{"compound": "sodium tetrachloroberyllate (Na₂BeCl₄)", "space_group": "Pnma", "method": "DFT-r2SCAN", "mean atoms-in-molecules (AIM) basin volume for Na [Å³]": 9.4, "mean atoms-in-molecules (AIM) basin volume for Be [Å³]": 1.8, "mean atoms-in-molecules (AIM) basin volume for Cl [Å³]": 34.8}
{"compound": "As₃Hf₂Sc", "space_group": "C2/m", "method": "DFT-r2SCAN", "mean atoms-in-molecules (AIM) basin volume for Sc [Å³]": 11.0, "mean atoms-in-molecules (AIM) basin volume for Hf [Å³]": 14.6, "mean atoms-in-molecules (AIM) basin volume for As [Å³]": 27.6}
{"compound": "PbCm2Si2S8", "space_group": "Cc", "method": "DFT-r2SCAN", "mean atoms-in-molecules (AIM) basin volume for Pb [Å³]": 25.5, "mean Bader volume per curium atom [Å³]": 19.9, "mean atoms-in-molecules (AIM) basin volume for Si [Å³]": 5.3, "mean atoms-in-molecules (AIM) basin volume for S [Å³]": 29.0}
{"compound": "Pd₂Rh₅Ru", "space_group": "I4/mmm", "method": "DFT-r2SCAN", "mean atoms-in-molecules (AIM) basin volume for Ru [Å³]": 13.2, "mean atoms-in-molecules (AIM) basin volume for Rh [Å³]": 13.9, "mean atoms-in-molecules (AIM) basin volume for Pd [Å³]": 14.6}
{"compound": "C3H2N2O3", "space_group": "P21/c", "method": "r2SCAN+rVV10", "mean atoms-in-molecules (AIM) basin volume for C [Å³]": 4.5, "mean atoms-in-molecules (AIM) basin volume for H [Å³]": 2.4, "mean atoms-in-molecules (AIM) basin volume for O [Å³]": 17.7, "mean atoms-in-molecules (AIM) basin volume for N [Å³]": 14.2}
{"compound": "CaLa₃O₁₂Rh₄", "space_group": "Pm", "method": "DFT-r2SCAN", "mean atoms-in-molecules (AIM) basin volume for Ca [Å³]": 11.5, "mean atoms-in-molecules (AIM) basin volume for La [Å³]": 16.9, "mean atoms-in-molecules (AIM) basin volume for Rh [Å³]": 11.5, "mean atoms-in-molecules (AIM) basin volume for O [Å³]": 11.4}
{"compound": "AgSO3", "space_group": "P21/c", "method": "DFT-r2SCAN", "mean atoms-in-molecules (AIM) basin volume for Ag [Å³]": 20.2, "mean atoms-in-molecules (AIM) basin volume for S [Å³]": 5.4, "mean atoms-in-molecules (AIM) basin volume for O [Å³]": 16.0}
{"compound": "FH₃KO₄P", "space_group": "P2₁/c", "method": "DFT-r2SCAN", "mean atoms-in-molecules (AIM) basin volume for K [Å³]": 19.9, "mean atoms-in-molecules (AIM) basin volume for H [Å³]": 1.2, "mean atoms-in-molecules (AIM) basin volume for P [Å³]": 2.8, "mean atoms-in-molecules (AIM) basin volume for O [Å³]": 17.0, "mean atoms-in-molecules (AIM) basin volume for F [Å³]": 18.1}
{"compound": "C₄H₁₂N₁₄O₂", "space_group": "P2₁/c", "method": "r2SCAN+rVV10", "mean atoms-in-molecules (AIM) basin volume for C [Å³]": 5.3, "mean atoms-in-molecules (AIM) basin volume for H [Å³]": 2.8, "mean atoms-in-molecules (AIM) basin volume for O [Å³]": 15.6, "mean atoms-in-molecules (AIM) basin volume for N [Å³]": 13.7}
{"compound": "MnNiRhAl", "space_group": "F-43m", "method": "DFT-r2SCAN", "mean atoms-in-molecules (AIM) basin volume for Mn [Å³]": 10.4, "mean atoms-in-molecules (AIM) basin volume for Ni [Å³]": 14.3, "mean atoms-in-molecules (AIM) basin volume for Rh [Å³]": 20.8, "mean atoms-in-molecules (AIM) basin volume for Al [Å³]": 6.1}
{"compound": "Ge₄Pt₃", "space_group": "R3̄m", "method": "DFT-r2SCAN", "mean atoms-in-molecules (AIM) basin volume for Pt [Å³]": 20.8, "mean atoms-in-molecules (AIM) basin volume for Ge [Å³]": 15.3}
{"compound": "BLaO₅Te", "space_group": "Pbca", "method": "DFT-r2SCAN", "mean atoms-in-molecules (AIM) basin volume for La [Å³]": 17.8, "mean atoms-in-molecules (AIM) basin volume for B [Å³]": 1.6, "mean atoms-in-molecules (AIM) basin volume for Te [Å³]": 18.0, "mean atoms-in-molecules (AIM) basin volume for O [Å³]": 14.5}
{"compound": "TlYPuCl6", "space_group": "P-31c", "method": "r2SCAN+U", "mean atoms-in-molecules (AIM) basin volume for Tl [Å³]": 34.5, "mean atoms-in-molecules (AIM) basin volume for Y [Å³]": 14.2, "mean atoms-in-molecules (AIM) basin volume for Pu [Å³]": 24.5, "mean atoms-in-molecules (AIM) basin volume for Cl [Å³]": 36.1}
{"compound": "Er₃NdS₆", "space_group": "P2₁/m", "method": "DFT-r2SCAN", "mean atoms-in-molecules (AIM) basin volume for Nd [Å³]": 18.7, "mean atoms-in-molecules (AIM) basin volume for Er [Å³]": 14.8, "mean atoms-in-molecules (AIM) basin volume for S [Å³]": 28.1}
{"compound": "HgLiO₄P", "space_group": "P4̄2₁m", "method": "DFT-r2SCAN", "mean atoms-in-molecules (AIM) basin volume for Li [Å³]": 3.1, "mean atoms-in-molecules (AIM) basin volume for Hg [Å³]": 19.5, "mean atoms-in-molecules (AIM) basin volume for P [Å³]": 2.8, "mean atoms-in-molecules (AIM) basin volume for O [Å³]": 15.1}
{"compound": "Pd₈SbSn₂", "space_group": "C2/m", "method": "DFT-r2SCAN", "mean atoms-in-molecules (AIM) basin volume for Pd [Å³]": 16.8, "mean atoms-in-molecules (AIM) basin volume for Sn [Å³]": 15.8, "mean atoms-in-molecules (AIM) basin volume for Sb [Å³]": 17.4}
{"compound": "Cl₂I₄K₂Zr", "space_group": "C2/m", "method": "r2SCAN+rVV10", "mean atoms-in-molecules (AIM) basin volume for K [Å³]": 23.9, "mean atoms-in-molecules (AIM) basin volume for Zr [Å³]": 13.2, "mean atoms-in-molecules (AIM) basin volume for I [Å³]": 49.3, "mean atoms-in-molecules (AIM) basin volume for Cl [Å³]": 32.9}
{"compound": "ThCr2Si2-type Co₂LaP₂", "space_group": "I4/mmm", "method": "DFT-r2SCAN", "mean atoms-in-molecules (AIM) basin volume for La [Å³]": 20.9, "mean atoms-in-molecules (AIM) basin volume for Co [Å³]": 11.4, "mean atoms-in-molecules (AIM) basin volume for P [Å³]": 18.1}
{"compound": "Ca₂Rh₃Si", "space_group": "P6₃/mmc", "method": "DFT-r2SCAN", "mean atoms-in-molecules (AIM) basin volume for Ca [Å³]": 12.4, "mean atoms-in-molecules (AIM) basin volume for Rh [Å³]": 21.1, "mean atoms-in-molecules (AIM) basin volume for Si [Å³]": 14.4}
{"compound": "K5AgO2Se", "space_group": "P4/mmm", "method": "r2SCAN+rVV10", "mean atoms-in-molecules (AIM) basin volume for K [Å³]": 22.0, "mean atoms-in-molecules (AIM) basin volume for Ag [Å³]": 38.6, "mean atoms-in-molecules (AIM) basin volume for O [Å³]": 17.1, "mean atoms-in-molecules (AIM) basin volume for Se [Å³]": 50.9}
{"compound": "K8PaO6", "space_group": "R-3", "method": "r2SCAN+rVV10", "mean atoms-in-molecules (AIM) basin volume for K [Å³]": 29.4, "mean atoms-in-molecules (AIM) basin volume for Pa [Å³]": 16.3, "mean atoms-in-molecules (AIM) basin volume for O [Å³]": 18.3}
{"compound": "O₁₁P₄Sn", "space_group": "P2₁/c", "method": "DFT-r2SCAN", "mean atoms-in-molecules (AIM) basin volume for Sn [Å³]": 21.7, "mean atoms-in-molecules (AIM) basin volume for P [Å³]": 3.0, "mean atoms-in-molecules (AIM) basin volume for O [Å³]": 17.4}
{"compound": "Nb₃O", "space_group": "R3̄c", "method": "DFT-r2SCAN", "mean atoms-in-molecules (AIM) basin volume for Nb [Å³]": 17.0, "mean atoms-in-molecules (AIM) basin volume for O [Å³]": 8.6}
{"compound": "V3NiAu", "space_group": "I4mm", "method": "DFT-r2SCAN", "mean atoms-in-molecules (AIM) basin volume for V [Å³]": 11.8, "mean atoms-in-molecules (AIM) basin volume for Ni [Å³]": 12.9, "mean atoms-in-molecules (AIM) basin volume for Au [Å³]": 19.4}